{"formula": "Al2 Se1 Si1", "sg": "Pna2_1", "xc": "HSE06", "net moment [μB/atom]": 0.00}
{"formula": "ordered BaGe1.5Si0.5O5", "sg": "P2_1", "xc": "a search for surface states (r2SCAN)", "remark": "may differ on a face or cut of like energy", "calculated part of the gap that surface states fill [eV]": 0.01, "calculated reach of filled surface states into the gap [eV]": 0.00, "calculated reach of empty surface states into the gap [eV]": 0.01}